{"compound": "amorphous SiO2 after drying, with 1.4 free OH/nm² and exposed, strained Si centers", "system": "surface Si atom (bonded to 4 O, and to O of the adsorbate; 0.8 Å below the adsorbate-free surface's top heavy atom) beside intact adsorbed Hf(MeCp)2Me(OMe), coverage 0.69 per nm²", "method": "r2SCAN on r2SCAN+rVV10 geometries", "remark": "one small patch, and a learned potential made the glass; the surface is metastable, as it has a lower form", "initial-state Bader charge of Si (no core hole) [e]": 3.22, "q_Bader(Si) with the core hole (hole charge included) [e]": 3.35}
{"compound": "4H-carborundum", "space_group": "P63mc, #186", "system": "B_{C}-V_{C}, 4H polytype, charge +1, on the C site with 4 Si at 1.89 Å", "method": "r2SCAN", "q_Bader(Si) for one atom 3.3 Å from the defect center (higher of 2 distinct values at this distance) [e]": 2.54, "mean QTAIM charge q(C) of 2 atoms 3.4 Å from the centre of the defect [e]": -2.71, "mean QTAIM charge q(C) of 2 atoms 4.0 Å from the centre of the defect [e]": -2.71, "QTAIM charge of a single C atom 4.1 Å away from the defect centre [e]": -2.71, "QTAIM charge of a single C atom 4.6 Å away from the defect centre [e]": -2.71}
{"compound": "OH/H-terminated Si(100)-(2×1) (one of each per dimer, all OH on the same side of the dimer row)", "system": "surface Si atom (bonded to O and 2 Si, and to O of the adsorbate; 1.5 Å below the adsorbate-free surface's top heavy atom) beside reacted MoO2Cl2 (inserted into a surface Si-Si bond), coverage 0.85 per nm²", "method": "r2SCAN on r2SCAN+rVV10 geometries", "remark": "other products may be lower", "initial-state Bader charge of Si (no core hole) [e]": 1.54, "q_Bader(Si) with the core hole (hole charge included) [e]": 0.86}
{"compound": "β-Si3N4(0001) termination carrying 6.0 NH2 + 6.0 NH per nm²", "system": "surface Si atom (bonded to 3 N, and to F of the adsorbate; 1.5 Å below the adsorbate-free surface's top heavy atom) beside reacted MoF6 (split into F5H2MoN (with NH2 from the slab, with no bond to the surface) and F (on Si)), coverage 0.67 per nm²", "method": "r2SCAN on r2SCAN+rVV10 geometries", "remark": "other products may be lower", "initial-state Bader charge of Si (no core hole) [e]": 3.13, "q_Bader(Si) with the core hole (hole charge included) [e]": 3.21}